Simulation summary

r2SCAN run on Th6MgAu3 [P63mc, hexagonal], nonmagnetic calculation finished: ρ_calc = 11.62 g cm⁻³, energy of cohesion = 5.07 eV/atom, density of states at the Fermi level = 1.117 per eV per atom
r2SCAN+rVV10 run on Mg2CdF6 [R-3, rhombohedral] finished: ρ_calc = 4.09 g cm⁻³, energy relative to competing phases = 162 meV atom⁻¹, energy of cohesion = 4.40 eV/atom
r2SCAN+U run on K2CuMnF6 [Fmmm, orthorhombic] finished: ρ_calc = 3.72 g cm⁻³, energy relative to competing phases = 2 meV atom⁻¹
r2SCAN run on Mn4Cu2CdP4 [Pmm2, orthorhombic] finished: ρ_calc = 5.07 g cm⁻³, energy relative to competing phases = 65 meV atom⁻¹, energy of cohesion = 3.55 eV/atom, density of states at the Fermi level = 0.03 per eV per atom
r2SCAN+rVV10 run on TaI3Br [C2/m, monoclinic] finished: ρ_calc = 6.15 g cm⁻³, energy relative to competing phases = 43 meV atom⁻¹, energy of cohesion = 3.46 eV/atom
r2SCAN run on Mg3SnP2Te2 [P-4m2, tetragonal] finished: ρ_calc = 3.65 g cm⁻³, energy relative to competing phases = 45 meV atom⁻¹, energy of cohesion = 3.16 eV/atom
r2SCAN run on Ca2Pd2Cd [Immm, orthorhombic] finished: ρ_calc = 5.95 g cm⁻³, energy relative to competing phases = -22 meV atom⁻¹, energy of cohesion = 3.36 eV/atom, density of states at the Fermi level = 0.40 per eV per atom
r2SCAN run on Na2Fe5O8 [P2/m] finished: ρ_calc = 4.77 g cm⁻³, energy of cohesion = 4.84 eV/atom, density of states at the Fermi level = 0.142 per eV per atom
r2SCAN+rVV10 run on vacancy-ordered double perovskite Cs2HfBr6 finished: ρ_calc = 4.92 g cm⁻³, energy relative to competing phases = -103 meV atom⁻¹, energy of cohesion = 3.83 eV/atom
r2SCAN+U+rVV10 run on LiMnRuBr6 [P312] finished: ρ_calc = 4.65 g cm⁻³
r2SCAN+rVV10 run on LuIrS3 [Pnma, orthorhombic] finished: ρ_calc = 8.74 g cm⁻³, energy relative to competing phases = 71 meV atom⁻¹, energy of cohesion = 5.64 eV/atom
PBE run on Rh2VSb [I4/mmm, tetragonal] finished: ρ_calc = 10.16 g cm⁻³, energy of cohesion = 5.24 eV/atom, density of states at the Fermi level = 0.63 per eV per atom
PBE run on RbMnAs [P4/nmm, tetragonal] finished: ρ_calc = 3.55 g cm⁻³, energy relative to competing phases = -43 meV atom⁻¹, energy of cohesion = 2.90 eV/atom, density of states at the Fermi level = 0.36 per eV per atom
r2SCAN+U run on Na2MnRuO4 [C2/m, monoclinic] finished: ρ_calc = 4.99 g cm⁻³, energy relative to competing phases = 28 meV atom⁻¹
r2SCAN run on GdAl2C [R-3m] finished: ρ_calc = 4.94 g cm⁻³, energy relative to competing phases = 541 meV atom⁻¹, energy of cohesion = 4.63 eV/atom, density of states at the Fermi level = 0.24 per eV per atom
r2SCAN run on Sr3Bi2Co2O9 [Imm2, orthorhombic] finished: ρ_calc = 6.55 g cm⁻³, energy relative to competing phases = 84 meV atom⁻¹, energy of cohesion = 4.75 eV/atom, density of states at the Fermi level = 0.18 per eV per atom
r2SCAN run on Sr3Rh7Cu8 [Cmmm, orthorhombic] finished: ρ_calc = 8.43 g cm⁻³, energy relative to competing phases = 16 meV atom⁻¹, energy of cohesion = 4.28 eV/atom, density of states at the Fermi level = 0.80 per eV per atom
r2SCAN+U run on MnHfO3 [R-3c, rhombohedral] finished: ρ_calc = 7.67 g cm⁻³
r2SCAN+rVV10 run on Cs3AuBr2 [Immm, orthorhombic] finished: ρ_calc = 4.49 g cm⁻³, energy relative to competing phases = 65 meV atom⁻¹, energy of cohesion = 2.93 eV/atom
r2SCAN run on K2Cu2Cd(CN)6 [Cm, monoclinic] finished: ρ_calc = 2.46 g cm⁻³, energy of cohesion = 4.93 eV/atom
r2SCAN+U run on Na3FeOCl4 [P21/m, monoclinic] finished: ρ_calc = 2.33 g cm⁻³, energy relative to competing phases = 64 meV atom⁻¹
r2SCAN+U run on Sr2CoFeO6 [I4/mmm, tetragonal] finished: ρ_calc = 5.62 g cm⁻³, energy relative to competing phases = 32 meV atom⁻¹, density of states at the Fermi level = 0.11 per eV per atom
r2SCAN run on L12 CoNi3 [Pm-3m] finished: ρ_calc = 9.20 g cm⁻³, energy relative to competing phases = 26 meV atom⁻¹, energy of cohesion = 4.66 eV/atom, density of states at the Fermi level = 1.11 per eV per atom
r2SCAN run on RbNaBe2F6 [I4/mmm] finished: ρ_calc = 2.77 g cm⁻³, energy relative to competing phases = 27 meV atom⁻¹, energy of cohesion = 4.80 eV/atom
PBE run on Y3Sb [Pm-3m, cubic] finished: ρ_calc = 5.81 g cm⁻³, energy relative to competing phases = 177 meV atom⁻¹, energy of cohesion = 4.28 eV/atom, density of states at the Fermi level = 1.42 per eV per atom
r2SCAN+rVV10 run on UNbO4(OH)2 [Cm, monoclinic] finished: ρ_calc = 5.64 g cm⁻³, energy relative to competing phases = 39 meV atom⁻¹, energy of cohesion = 6.00 eV/atom
PBE run on CeRh [Cmcm, orthorhombic] finished: ρ_calc = 9.19 g cm⁻³, energy relative to competing phases = -90 meV atom⁻¹, energy of cohesion = 5.80 eV/atom, density of states at the Fermi level = 1.85 per eV per atom
r2SCAN+U run on Li4CuFe3O8 [R-3m] finished: ρ_calc = 4.47 g cm⁻³
PBE run on Sc2Ti3Si3 [P63/mcm, hexagonal] finished: ρ_calc = 3.86 g cm⁻³, energy of cohesion = 5.36 eV/atom, density of states at the Fermi level = 0.51 per eV per atom
r2SCAN run on Li2MgSnS4 [P4122] finished: ρ_calc = 3.28 g cm⁻³, energy relative to competing phases = 18 meV atom⁻¹, energy of cohesion = 3.70 eV/atom
r2SCAN+rVV10 run on Ba4Bi2O [I4mm, tetragonal] finished: ρ_calc = 6.29 g cm⁻³, energy relative to competing phases = -64 meV atom⁻¹, energy of cohesion = 4.14 eV/atom
r2SCAN+rVV10 run on Tl2Cd3Se4 [Pnma, orthorhombic] finished: ρ_calc = 6.93 g cm⁻³, energy of cohesion = 2.76 eV/atom